Simulation summary

r2SCAN run on amorphous InGaZnO4 (a-InGaZnO4), O atom (bonded to 1 In, 1 Ga and 1 Zn; 2.98 Å from the defect) at an O vacancy (charge 0; the missing O was bonded to 2 In, 1 Ga and 1 Zn; nearest metals Ga at 1.4 Å, In at 2.0 Å, Zn at 2.5 Å, In at 2.7 Å and Zn at 3.2 Å) (remark: such values missed their lab check; a learned potential made the glass) finished: oxygen-17 quadrupolar coupling C_Q = 5.52 MHz, quadrupolar asymmetry parameter ηQ = 0.54